Simulation summary

## weberite-type Y₃TaO₇ (C222₁, No. 20), Fe_Ta defect
r2SCAN with HSE06 band edges results
remark: further charges may be stable
E(−3/−2) - E_VBM: 3.98 eV
E_CBM - E(−3/−2): 1.16 eV

## β-Zr₂N₂S (101̄0) surface, outermost layer a half layer of S, subsurface ZrN
DFT-r2SCAN results
tensile surface stress τ averaged over in-plane directions: 2.0 N/m

## anatase TiO2 (I41/amd), Bi on Ti's site
r2SCAN with HSE06 band edges results
zero-phonon line (ZPL) for hole capture at q = -1: 2.28 eV
Franck–Condon shift for hole capture at charge -1: 0.73 eV
mean phonon energy of the q → q + 1 hole-capture transition with q = -1: 76 meV
lower bound on the HR factor for hole capture at charge -1: 9.6
classical barrier height Eb for nonradiative h⁺ capture at q = -1: 0.83 eV
emission maximum assuming radiative hole capture by a center of charge -1: 1.55 eV

## LaYAg₂Sn₂ (101̄2) surface (P3m1, No. 156), outermost layer Ag, subsurface Sn
DFT-r2SCAN results
workfunction: 3.58 eV

## Sb₂Te₂S (R3̄m, No. 166), F_Te defect, at the chemical potential limit most favorable to the defect
r2SCAN+rVV10 with HSE06 band edges results
formation energy E_f of the defect with charge +1 for a Fermi level at the top of the valence band: 0.75 eV
formation energy E_f of the defect with charge 0 for a Fermi level at the top of the valence band: 1.20 eV
formation energy E_f of the defect with charge -1 for a Fermi level at the top of the valence band: 1.77 eV

## Li₂Sn₅ (110) surface (P4/mbm, No. 127), outermost layer 2 Sn, subsurface Li
DFT-r2SCAN results
outward shift δz of outer Sn atoms with respect to mid-slab: 0.01 Å

## HfP2S6 (Fdd2), Se on S's site, site 16b at 0.01 0.23 0.17, in the growth that favours it most
r2SCAN+rVV10 with HSE06 band edges results
remark: further charges may be stable
formation energy E_f of the defect with charge 0 for a Fermi level at the top of the valence band: -0.01 eV

## AgIn₃P₂Se₂ (P4̄m2, No. 115), Sn_In defect, Wyckoff position 1d (0, 0, 0.5), growth conditions most favorable for the defect
r2SCAN+rVV10 with HSE06 band edges results
formation energy (EF = Eg/2): 0.43 eV